Computed values

According to ωB97M-V//r2SCAN+rVV10, SiH3Cl adsorbed on α-cristobalite SiO2(101) with 4.9 single silanols per nm² (coverage 0.61 per nm², intact) (remark: the same calculation in r2SCAN+rVV10 missed its lab check) has an E_slab+ads − E_slab − E_ads,free of -0.41 eV. According to RPBE-D3//r2SCAN+rVV10, AlCl3 on fluorinated α-Al2O3(0001) with a terminal F coverage of 5.1 nm⁻² and a bridging F coverage of 5.1 nm⁻² (coverage 0.73 × 10¹⁴ cm⁻², molecular state) (remark: not checked against measurements; counts from the monomer, though the vapour can be largely dimers) has an E_slab+ads − E_slab − E_ads,free of -1.21 eV. According to r2SCAN+rVV10//rev-vdW-DF2, SiI3OC(CH3)(CHC(CH3)(O)) adsorbed on Co/Si-terminated CoSi(100) (remark: the same calculation in rev-vdW-DF2 missed its lab check; a lower, chelated state may have been missed; the slab's lower magnetic state isn't used) has a chemisorption or physisorption energy (negative if bound) of -3.00 eV and an E_form relative to CH4, H2O, SiH4, HI and H2 gases of 0.49 eV. According to optB88-vdW//rev-vdW-DF2, Mo((CH3)3CN)2(N(CH3)2)2 adsorbed on Mo(110) precovered with 9.1 O per nm² (1.75 nm² of surface per periodic cell) (remark: the same calculation in rev-vdW-DF2 missed its lab check on clean surfaces; the layer rearranges into a higher form than its reference, and a lower one may exist) has a chemisorption or physisorption energy (negative if bound) of -3.06 eV and an adsorption energy penalty vs. the clean surface (positive = weaker binding) of 1.63 eV.